First-principles data

[r2SCAN meta-GGA] Hf3Pt4 (space group R-3, no. 148): Hf-site Vzz = -7.77 ×10²¹ V/m², electric field gradient asymmetry η at the hafnium nucleus = 0.44, magnitude of the Hf quadrupole coupling constant = 633 MHz, Hf NQR frequency ν_NQR (highest line) = 133 MHz
[r²SCAN+rVV10] C12H32Br2CuO10 (space group P-1): first-neighbor distance r(H–O) = 0.97 angstrom, first-neighbor distance r(H–C) = 1.10 angstrom, first-neighbor distance r(C–O) = 1.42 angstrom, first-neighbor distance r(Cu–O) = 1.92 angstrom, first-neighbor distance r(Cu–Br) = 2.39 angstrom
[r2SCAN meta-GGA] LaNi4Cu (space group Cmmm, no. 65): La 5d orbital occupancy per atom = 2.5, occupied La 5d band centre relative to EF = -2.87 eV, La 4f orbital occupancy per atom = 0.3, occupied La 4f band centre relative to EF = -1.81 eV, Ni 3d orbital occupancy per atom = 8.9, occupied Ni 3d band centre relative to EF = -1.67 eV
[r2SCAN meta-GGA] Ta3CoB7 (space group Cmcm, no. 63): Co-site Vzz = 1.51 ×10²¹ V/m², electric field gradient asymmetry η at the cobalt nucleus = 0.84, magnitude of the Co quadrupole coupling constant = 15.4 MHz, Co NQR frequency ν_NQR (highest line) = 3.04 MHz
[r2SCAN meta-GGA] NaYSiS4 (space group P2_1/m, no. 11): energy above hull (E_hull) = 11 meV atom⁻¹, energy of cohesion = 4.65 eV/atom, mass density = 2.82 g cm⁻³
[r²SCAN+rVV10] Y3Ag4InS8 (space group R-3m, no. 166): energy spacing of the two uppermost valence bands = 0.00 eV
[r2SCAN meta-GGA] WCo2Rh (space group Cmcm, no. 63): bulk modulus K = 263 GPa
[r²SCAN+SOC] LiY4CuO8 (space group Cmmm, no. 65): bandgap (r2SCAN, SOC included) = 0.90 eV
[r²SCAN+rVV10] CsNaPbS2 (space group C2/m, no. 12): mh* (∥ b) = 2.0 m0, hole effective mass at 9° from the a* axis = 4.6 m0, effective mass of holes at 9° to the c-axis = 19 m0
[r²SCAN+rVV10] YInBi (space group I4/mmm): absorptive part ε2 of the interband dielectric function averaged from 800 to 2500 nm = 33
[r2SCAN meta-GGA] LaYAl6 (space group R3m, no. 160): absorptive part of the interband relative permittivity at 0.5 eV = 57, absorptive part of the interband relative permittivity at 0.75 eV = 34, absorptive part of the interband relative permittivity at 1 eV = 37, absorptive part of the interband relative permittivity at 1.25 eV = 39, absorptive part of the interband relative permittivity at 1.5 eV = 38, absorptive part of the interband relative permittivity at 2 eV = 31
[r2SCAN meta-GGA] SrAg2GeSeS3 (space group P1, no. 1): elastic tensor component C45 = 1.2 GPa, elastic tensor component C46 = 3.0 GPa, elastic tensor component C56 = -4.6 GPa